DFT results

Crystal & Symmetry & Theory & Result \\
\hline
Na₂BiSbO₆ & Pnn2 & DFT-r2SCAN & mass density 5.98 g/cm³; energy above the convex hull of competing phases 24 meV per atom; E_coh 3.91 eV/atom \\
KZr2NiIr3PdAl2SbAs & R3m & DFT-r2SCAN & mass density 8.89 g/cm³; E_coh 5.42 eV/atom; electronic DOS g(E_F) 0.327 per eV per atom \\
Rb8H3S & R-3m & r2SCAN+rVV10 & mass density 2.12 g/cm³; energy above the convex hull of competing phases 71 meV per atom; E_coh 1.77 eV/atom; electronic DOS g(E_F) 0.30 per eV per atom \\
ordered Ga₀.₂Al₀.₈As & P2₁ & r2SCAN+rVV10 & mass density 4.04 g/cm³; energy above the convex hull of competing phases 10 meV per atom; E_coh 3.90 eV/atom \\